Computed values

Compound	Space group	Functional	Result
BaSrGa2	P4/mmm, no. 123	DFT-r2SCAN	Vzz at the Ba nucleus -4.29 ×10²¹ V/m²; EFG asymmetry parameter η at the Ba site 0.00; abs(CQ) for Ba 24.5 MHz; maximum barium nuclear quadrupole resonance (NQR) frequency 12.2 MHz; Vzz at the Sr nucleus 3.76 ×10²¹ V/m²; EFG asymmetry parameter η at the Sr site 0.00
Sc6Si2Se3S	C2/m, no. 12	DFT-r2SCAN	Vzz at the Si nucleus -0.38 ×10²¹ V/m²; EFG asymmetry parameter η at the Si site 0.40; Vzz at the S nucleus -0.72 ×10²¹ V/m²; EFG asymmetry parameter η at the S site 0.44; abs(CQ) for S 1.21 MHz; maximum sulfur nuclear quadrupole resonance (NQR) frequency 0.625 MHz
NaLuP2S6	P-1, no. 2	DFT-r2SCAN	Vzz at the Na nucleus 0.57 ×10²¹ V/m²; EFG asymmetry parameter η at the Na site 0.60; abs(CQ) for Na 1.43 MHz; maximum sodium nuclear quadrupole resonance (NQR) frequency 0.758 MHz; Vzz at the Lu nucleus 11.2 ×10²¹ V/m²; EFG asymmetry parameter η at the Lu site 0.89
CdTcF6	R-3	DFT-r2SCAN	Vzz at the Cd nucleus -1.65 ×10²¹ V/m²; EFG asymmetry parameter η at the Cd site 0.00; Vzz at the Tc nucleus -0.95 ×10²¹ V/m²; EFG asymmetry parameter η at the Tc site 0.00; abs(CQ) for Tc 2.97 MHz; maximum technetium nuclear quadrupole resonance (NQR) frequency 0.495 MHz
Ag3Bi4O12	Im-3, no. 204	DFT-r2SCAN	Vzz at the Ag nucleus 1.45 ×10²¹ V/m²; EFG asymmetry parameter η at the Ag site 0.16; Vzz at the Bi nucleus 9.49 ×10²¹ V/m²; EFG asymmetry parameter η at the Bi site 0.00; abs(CQ) for Bi 96.8 MHz; maximum bismuth nuclear quadrupole resonance (NQR) frequency 16.1 MHz
La3NTe3	P2_1/c, no. 14	r2SCAN+rVV10	Vzz at the N nucleus 1.02 ×10²¹ V/m²; EFG asymmetry parameter η at the N site 0.38; abs(CQ) for N 0.505 MHz; maximum nitrogen nuclear quadrupole resonance (NQR) frequency 0.426 MHz
Ti3CAs	Cmcm	DFT-r2SCAN	Vzz at the C nucleus -0.39 ×10²¹ V/m²; EFG asymmetry parameter η at the C site 0.33; Vzz at the As nucleus -4.04 ×10²¹ V/m²; EFG asymmetry parameter η at the As site 0.47; abs(CQ) for As 30.4 MHz; maximum arsenic nuclear quadrupole resonance (NQR) frequency 15.7 MHz
BaMgSn	P4/nmm, no. 129	DFT-r2SCAN	Vzz at the Ba nucleus 4.53 ×10²¹ V/m²; EFG asymmetry parameter η at the Ba site 0.00; abs(CQ) for Ba 25.9 MHz; maximum barium nuclear quadrupole resonance (NQR) frequency 12.9 MHz; Vzz at the Mg nucleus -0.19 ×10²¹ V/m²; EFG asymmetry parameter η at the Mg site 0.00